[Boltzmann equation in the hybrid HSE06, with As's mass set to 121.8] GaAsO₄ (I4₁md), temperature: 300, mass of: As, mass: 121.8: share of the lattice thermal conductivity that is tunnelling between modes at 300 K by the Boltzmann equation in HSE06, with one element's mass changed = 4.04 %, share of the heat-carrying phonons' scattering that is by four-phonon collisions at 300 K by the Boltzmann equation in HSE06, with one element's mass changed = 7.6 %, free path beyond which half of the heat is carried at 300 K by the Boltzmann equation in HSE06, with one element's mass changed = 24.5 nm, lattice thermal conductivity along a at 300 K by the Boltzmann equation in HSE06, with one element's mass changed = 10.44 W/(m K), lattice thermal conductivity along b at 300 K by the Boltzmann equation in HSE06, with one element's mass changed = 10.44 W/(m K), lattice thermal conductivity along c at 300 K by the Boltzmann equation in HSE06, with one element's mass changed = 17.09 W/(m K)